FeAlGe in P4/nmm, Hg_Al defect, 1 in 8 by GAM => D(E) averaged from about 0.4 eV below to about 0.4 eV above EF 0.753 states/eV per atom, degree of spin polarisation around EF -36.09 %, total spin moment per cell 11.85 μ_B, largest local magnetic moment (spin contribution) 1.903 μ_B
CuZnO2 in P3m1 by WC => D(E) averaged from about 0.4 eV below to about 0.4 eV above EF 0.766 states/eV per atom
Sr2Ir3O8 in C2/m, N_O defect (site 3 of 3), 1 in 16 by vdW-DF-cx => D(E) averaged from about 0.4 eV below to about 0.4 eV above EF 0.454 states/eV per atom, total spin moment per cell 0.012 μ_B, largest local magnetic moment (spin contribution) 0.004 μ_B
C15 PuPt2 by PBEsol+SOC => D(E) averaged from about 0.4 eV below to about 0.4 eV above EF 1.917 states/eV per atom, largest local magnetic moment (spin contribution) 4.702 μ_B, maximum absolute site-resolved orbital moment m_orb 2.622 μ_B
Y4SnPTe2 in P2/m, Y_Sn^{0} defect, 32-atom cell by DFT (r2SCAN) => D(E) averaged from about 0.4 eV below to about 0.4 eV above EF 0.406 states/eV per atom
Au4In7Bi in P-43m, Zn_In defect (site 1 of 3), 1 in 14 by DFT (r2SCAN) => D(E) averaged from about 0.4 eV below to about 0.4 eV above EF 0.323 states/eV per atom
CsCl-type RhIn in Pm-3m by r2SCAN-L => D(E) averaged from about 0.4 eV below to about 0.4 eV above EF 0.494 states/eV per atom
Sc4CNO2 in I4/mmm, V_C^{0} defect, 40-atom cell by hybrid DFT (HSE06) => D(E) averaged from about 0.4 eV below to about 0.4 eV above EF 0.180 states/eV per atom
Ba2Pt3 in C2/c, Pt_i^{0} defect, 30-atom cell by BEEF-vdW => D(E) averaged from about 0.4 eV below to about 0.4 eV above EF 0.351 states/eV per atom
ScSbSeTe2 in C2/m, neutral Te vacancy (next to 3 Sb), 30-atom cell by DFT (r2SCAN) => D(E) averaged from about 0.4 eV below to about 0.4 eV above EF 0.199 states/eV per atom
VNb2TaC4 in R-3m, N_C defect (next to 3 Nb and 3 Ta), 1 in 16 by DFT (PBEsol) => D(E) averaged from about 0.4 eV below to about 0.4 eV above EF 0.398 states/eV per atom
Sc2Co7NiAl2 in Pm, far pair by hybrid DFT (HSE06) => D(E) averaged from about 0.4 eV below to about 0.4 eV above EF 0.338 states/eV per atom, degree of spin polarisation around EF -5.91 %, total spin moment per cell 25.36 μ_B, largest local magnetic moment (spin contribution) 2.020 μ_B
Y8ZnTe4Se3 in R-3m by DFT (r2SCAN) => D(E) averaged from about 0.4 eV below to about 0.4 eV above EF 0.415 states/eV per atom
TiMoSiGe in Pmm2, Bi_Ge defect, 1 in 8 by DFT (r2SCAN) => D(E) averaged from about 0.4 eV below to about 0.4 eV above EF 0.607 states/eV per atom
Mg2AuZn3 in Fmmm, Au_Mg^{0} defect (next to 2 Au, 2 Mg and 10 Zn), 36-atom cell by HISS => D(E) averaged from about 0.4 eV below to about 0.4 eV above EF 0.237 states/eV per atom
Ca2RhPt3 in R-3m by MGGAC => D(E) averaged from about 0.4 eV below to about 0.4 eV above EF 0.493 states/eV per atom
CsCl-type PdAl, Si_Pd defect, 1 in 16 by HSE12s => D(E) averaged from about 0.4 eV below to about 0.4 eV above EF 0.239 states/eV per atom
Pd4Ag3Te in I4/mmm, V_Te^{0} defect, 32-atom cell by HSE12 => D(E) averaged from about 0.4 eV below to about 0.4 eV above EF 0.245 states/eV per atom
B2 TiRu, In_Ti defect, 1 in 16 by hybrid DFT (HSE06) => D(E) averaged from about 0.4 eV below to about 0.4 eV above EF 0.134 states/eV per atom
Nb2Pt3S6Se4 in P3m1, V_S^{0} defect (site 3 of 6), 45-atom cell by HSE06+D3(BJ) => D(E) averaged from about 0.4 eV below to about 0.4 eV above EF 0.270 states/eV per atom
Sr2Rh4CuSb3 in P-4m2, H_i^{0} defect, 30-atom cell by DFT (r2SCAN) => D(E) averaged from about 0.4 eV below to about 0.4 eV above EF 0.602 states/eV per atom
Mg5HfAu6 in P-1, Hf_Mg^{0} defect (site 1 of 3), 24-atom cell by LDA+SOC => D(E) averaged from about 0.4 eV below to about 0.4 eV above EF 0.426 states/eV per atom
MnSnPb in Ima2 by TASK => D(E) averaged from about 0.4 eV below to about 0.4 eV above EF 0.505 states/eV per atom, degree of spin polarisation around EF -34.93 %, largest local magnetic moment (spin contribution) 3.885 μ_B
Ti2TaSn in P42/mmc, Hf_Ti defect, 1 in 16 by DFT (PBEsol) => D(E) averaged from about 0.4 eV below to about 0.4 eV above EF 1.369 states/eV per atom
ordered Mg7In0.5Ga0.5 in P4/mmm by HISS (remark: doubtful) => D(E) averaged from about 0.4 eV below to about 0.4 eV above EF 0.313 states/eV per atom
Ge3Si4C3 in Cm, neutral Si vacancy (next to 3 Ge and 1 Si), 30-atom cell by DFT (PBEsol) => D(E) averaged from about 0.4 eV below to about 0.4 eV above EF 0.183 states/eV per atom
TiV2Ta3Ge3 in Amm2 by rSCAN => D(E) averaged from about 0.4 eV below to about 0.4 eV above EF 0.533 states/eV per atom, degree of spin polarisation around EF 37.31 %, largest local magnetic moment (spin contribution) 1.419 μ_B
NiGe2 in Fm-3m, H_i^{0} defect, 24-atom cell by EV93 => D(E) averaged from about 0.4 eV below to about 0.4 eV above EF 0.364 states/eV per atom
SnSi6CGe6 in P1, V_Si^{0} defect (site 3 of 6), 28-atom cell by GFN1-xTB (tight binding) => D(E) averaged from about 0.4 eV below to about 0.4 eV above EF 0.435 states/eV per atom
HfTa3C2As2 in P3m1, V_C^{0} defect (next to 3 Hf and 3 Ta), 32-atom cell by MVS => D(E) averaged from about 0.4 eV below to about 0.4 eV above EF 0.313 states/eV per atom
AlB2-type MgB2 by r2SCAN+SOC => D(E) averaged from about 0.4 eV below to about 0.4 eV above EF 0.221 states/eV per atom
CaAu10Ag2 in P-1, Au_Ag^{0} defect, 26-atom cell by hybrid DFT (HSE06) => D(E) averaged from about 0.4 eV below to about 0.4 eV above EF 0.206 states/eV per atom